| crystal | symmetry | case | theory | remark | result |
|---|---|---|---|---|---|
| hafnium palladium antimonide (HfPdSb) | Pnma | (001) face, Pd-terminated, with Sb beneath | DFT-r2SCAN | - | scalar surface stress ½ Tr f (positive if tensile) 1.5 N/m |
| AgCu2TaSe4 | P-42m | Sr on Ag's site, in the growth that favours it most | r2SCAN+rVV10 with HSE06 band edges | - | energy of defect formation with the Fermi level at the gap centre 2.19 eV |
| monoclinic HfO2 | - | Nb on the Hf site neighboring an interstitial F atom | DFT-r2SCAN | Nb_Hf–F_i can rearrange into a lower defect | transition level ε(+/0) measured from the VBM 0.39 eV; transition level ε(0/-) measured from the VBM 3.31 eV; transition level ε(-/2-) measured from the VBM 3.92 eV |
| Al10B12Ba8O41 | P-1 | Dy on the Ba site, site 2i at 0.3 0.93 0.85, in the growth that favours it most | r2SCAN with HSE06 band edges | - | energy of defect formation with the Fermi level at the gap centre -0.04 eV |
| Mg2O8Te3(100) slab | C2/c | terminated by a half layer of O, with a half layer of Te, a half layer of O and O beneath, from the bulk band edges | DFT-HSE06 | - | VBM depth below vacuum 6.62 eV |
| lithium tantalum niobium oxide (Li4TaNb3O12) | R3 | N on the O site, site 9b at 0.01 0.38 0.97, in the growth that favours it most | r2SCAN with HSE06 band edges | - | formation energy at the VBM for charge state +3 -3.53 eV; formation energy at the VBM for charge state +2 -1.66 eV; formation energy at the VBM for charge state 0 2.85 eV; formation energy at the VBM for charge state -1 4.81 eV |
| α-quartz O2Si | - | Al on the Si site neighboring an interstitial H atom | PBE0 | Al_Si–H_i(-2) is lower with its parts further apart | transition level ε(0/2-) measured from the VBM 6.95 eV |
| InSSb | C2/m | - | r2SCAN+rVV10 | - | energy above the hull (EAH) 57 meV/atom; cohesion energy 3.27 eV atom⁻¹; mass density 5.05 g/cm3; energy of formation including the spin-orbit interaction -0.431 eV atom⁻¹ |